Si(100)-(2×1):H,NH₂ with one of each on every dimer and all NH₂ along the same edge of the row, surface N atom (bonded to 2 H and Si, and to Hf of the adsorbate; 0.1 Å above the adsorbate-free surface's top heavy atom) beside the adsorbed product of the step N-H* + HfCl4 → N-HfCl3* + HCl, coverage 0.85 per nm² by HSE06 ΔSCF on r2SCAN+rVV10 geometries (remark: its lab check passed, but had no case like this; the product may have lower forms) => N 1s XPS peak position on a binding-energy scale zeroed at the adsorbate-free surface's vacuum level and calibrated with one measured line 403.53 eV
[SeO₂(OH)₂] (solvent: water), tetrahedral, singlet by ωB97M-V/SMD//B3LYP-D4 with no outer waters => ε_HOMO -11.801 eV, E_LUMO (possibly a diffuse state) 0.148 eV, ΔG_solv (implicit solvent) -98.6 kJ/mol, total dipole μ_tot 6.84 D
thermal Mo ALD on Mo(110) with Mo((CH₃)₃CN)2Cl₂ as the precursor and then HCHO as the co-reactant, doses: 10 Pa for 2 s then 100 Pa for 10 s, with 5 s purges by a mean-field microkinetic model on RPBE//rev-vdW-DF2 (worse than guessing on published processes) (remark: this model missed its lab check; the model has no sink for the precursor's carbon, so any that stays limits growth; saturation is unsure, as dense layers rebuild the surface; no growth of Mo, with solid C favoured; that may be false, as this functional puts deposition too far uphill) => net Mo gain per ALD cycle at a substrate temperature of 100 °C 0.00 atoms/nm², net Mo gain per ALD cycle at a substrate temperature of 200 °C 0.00 atoms/nm², net Mo gain per ALD cycle at a substrate temperature of 300 °C 0.00 atoms/nm², net Mo gain per ALD cycle at a substrate temperature of 400 °C 0.00 atoms/nm²
reaction Ti(CH3C(CH3)O)* → Ti* + CH3C(CH3)O* on Si-terminated C49-TiSi2(021) (axes a < c < b) by optB88-vdW//rev-vdW-DF2 (remark: this method puts whole depositions too far uphill; the surface itself rearranges) => ΔrE for separately adsorbed species 0.69 eV
GeSi₃ (P4̄m2, no. 115), Er_Si defect, an ordered alloy, on the 2g site with 2 Si + 2 Ge neighbours at a mean 2.38 Å by r2SCAN => non-4f unpaired-electron count for net charge +1 0.0, non-4f unpaired-electron count for net charge 0 1, non-4f unpaired-electron count for net charge -1 0.0
4H-SiC, Be_Si defect, in its lowest form at each charge by r2SCAN (remark: the spin is unsure; not checked against measurements) => relaxation volume ΔV_rel of the 0 charge state -0.9 Å³, biaxial strain coefficient of the formation energy, (001) plane, tensile strain positive, charge state q = 0 78 meV/%, strain derivative of the defect formation energy for uniaxial stress along [100] (tensile strain positive), charge state 0, minimum over defect orientations 31 meV/%, dE_f/dε for uniaxial stress ∥ [100] (ε > 0 in tension, q = 0, max. over orientations) 31 meV/%
the reaction SiH2I* → SiHI* + H* on Si-terminated CoSi2(111) by optB88-vdW//rev-vdW-DF2 (remark: the same calculation in rev-vdW-DF2 missed its lab check) => activation energy (Ea) relative to the adsorbed reactant state 0.28 eV
am-InGaZnO₄, H atom (neighbours Zn at 1.71 Å (which has 4 O), Zn at 1.80 Å (4 O); nearest O at 2.58 and 2.69 Å) at an O vacancy holding two H (charge 0; as two H on metals; the missing O was bonded to 2 In, 1 Ga and 1 Zn; nearest metals Ga at 2.1 Å, In at 2.2 Å, Zn at 2.3 Å, In at 2.5 Å and Zn at 3.2 Å) by LAK on r2SCAN geometries (remark: such values missed their lab check, which had only other elements; a learned potential made the glass; the sign means little, as η is near 1) => ²H quadrupole coupling constant C_Q -0.032 MHz, EFG asymmetry parameter η 0.98
interstitial F in amorphous In-Zn-O with an In/Zn atomic ratio of 1/3, mean over 4 sites with 2 Zn around the defect's anion, Fermi level at the conduction band minimum, against ½F2 by HSE06 (remark: a learned potential made the glass; not checked against measurements) => defect formation energy E^f[X^q] for q = -1 -2.55 eV
anatase TiO₂, Ti-vacancy-assisted migration of Ti-site Si, path: the lowest for long-range travel along one line, charge -4 by r2SCAN (remark: a rival form or path lies close; not checked against measurements) => migration volume ΔVm = ∂Em/∂P 3.2 Å³, slope of migration energy vs. tensile biaxial strain in the (001) plane 187 meV/%, minimum strain derivative of the migration barrier over orientations, uniaxial stress along [100] (tensile strain positive) 62 meV/%, (∂Em/∂ε)_max over orientations, uniaxial stress along [100], tension positive 90 meV/%
perovskite cell of 8 BaTiO₃ units with 1 of its titanium atoms replaced by zirconium, stress-free, space group R3m, pseudocubic axes a ≤ b ≤ c, single domain at 0 K and fixed strain by r2SCAN+rVV10 with PBEsol's Born charges and ε∞ (remark: this method missed its lab check; the cell is polar, so this may be a frozen ferroelectric's response) => smallest principal value of the zero-frequency dielectric tensor 29.3, second-largest principal static dielectric constant 46.4, static dielectric constant εs (largest principal component) 46.4
Σ75 (7-51)[11-2] symmetric tilt grain boundary in rock-salt TaC by r2SCAN (remark: not checked against measurements; a lower structure may exist; may depend on the cell's size) => grain boundary energy 2.342 J/m², GB excess volume per unit area 0.49 angstrom
Ti₂N (P4₂/mnm, no. 136), O diffusing interstitially, in the fastest direction, along [001], under 1 bar each of H2O and H2, as if the solution stayed dilute and no compound formed by RPBE + harmonic transition-state theory on rescaled r2SCAN geometries and vibrations (remark: not checked against measurements; one saddle of the network is mostly a move of host atoms, with an assumed prefactor; beyond the dilute limit, so only a formal value) => log₁₀[Φ/(atoms m⁻¹ s⁻¹)] at 100 °C 31.4, log₁₀[Φ/(atoms m⁻¹ s⁻¹)] at 400 °C 26.3, log₁₀[Φ/(atoms m⁻¹ s⁻¹)] at 800 °C 24.1
threefold-coordinated Si with two O and one Si neighbours and an unpaired dangling bond, near the SiO₂/Si(001) interface (model 2), 0.9 Å into the amorphous SiO2 from interface 1, total charge 0, reaction: Si-H + HF → Si-F + H2 by HSE06 (remark: one path at one site in one model; the reactants have a lower arrangement; not checked against measurements) => E(initial) w.r.t. isolated passivated site (q = 0) + gas-phase HF 0.12 eV
gaseous ZrMe, name: methylzirconium by r2SCAN-D4//ωB97X-D3(BJ) (remark: not checked against measurements) => negative-ion vertical detachment energy 0.73 eV
TiN (100), bare, inhibitor layer of dichlorodimethylsilane (bound by SiMe2Cl2 → SiC2H6Cl* + Cl*), 1.78 nm² cell by RPBE//r2SCAN+rVV10 (remark: r2SCAN+rVV10 missed its lab check on layers' densities and losses; its electronic state is in doubt) => saturation coverage, until sites run out or further molecules gain over 0.5 eV less than the first 1.7 molecules per nm²